{"compound": "AgLuO₂", "space_group": "P6₃/mmc", "method": "r²SCAN", "volume per atom [Å³/atom]": 15.7}
{"compound": "Co₈NbTa₂W", "space_group": "P4̄m2", "method": "GGA-PBEsol", "volume per atom [Å³/atom]": 12.1}
{"compound": "Rh3Ni2", "space_group": "R-3m", "method": "GGA-PBEsol", "volume per atom [Å³/atom]": 12.4}
{"compound": "ordered In₀.₇₅Ga₀.₂₅P₀.₂₅As₀.₇₅", "space_group": "P3m1", "system": "biaxially strained by +1.5% in the (0001) plane", "method": "DFT-LDA", "volume per atom [Å³/atom]": 25.9}